Computed values

When Ba on Hf's site next to C on O's site in monoclinic HfO2 in P21/c is calculated with HSE06 hybrid DFT (remark: Ba_Hf–C_O(-1) is lower with its parts further apart), the metastable transition level above valence band (0/-1) is 3.23 eV and the metastable transition level below conduction band (0/-1) is 2.49 eV.
When a vacancy–Hf defect pair (V_O–Hf_Al) in theta-aluminum(III) oxide is calculated with HSE06 hybrid DFT (remark: Hf_Al–v_O(+2) is lower with its parts further apart), the metastable transition level above valence band (+2/+1) is 2.41 eV and the metastable transition level below conduction band (+2/+1) is 4.17 eV.